DFT results

r2SCAN predicts that the (111) facet of AlFeMn2 [Pmmm, no. 47] (top layer AlFeMn2, then AlFeMn2) has a vacuum work function of 4.5 eV.
r2SCAN predicts that the (10-14) facet of Ti7Cu4S16 [R3m, no. 160] (top layer Cu, then Ti4S8) has a vacuum work function of 5.2 eV.
r2SCAN predicts that the (10-11) facet of Rh4Mg3Sb [R-3m, no. 166] (top layer Mg, then Rh, Mg, Rh and Sb) has a vacuum work function of 3.8 eV.
r2SCAN gives the (100) facet of GaCr3 [Pm-3n, no. 223] (top layer a half-occupied layer of Cr, then Cr2Ga) a vacuum work function of 4.2 eV.
r2SCAN gives the (001) facet of YLa2B10O19 [C2, no. 5] (top layer O, then O and LaBO2) a vacuum work function of 4.6 eV.
r2SCAN predicts that the (100) surface of B2 RuGa [Pm-3m] (ending in half a plane of Ga over Ru) has a vacuum work function of 4.6 eV.
r2SCAN gives the (0001) facet of Ta5N6 [P63/mcm, no. 193] (top layer a half-occupied layer of Ta, then 3 N) a vacuum work function of 3.8 eV.
r2SCAN gives the (111) surface of CeFe2Al10 [Cmcm] (ending in 2 Al over 2 Al and CeAl) a vacuum work function of 4.0 eV.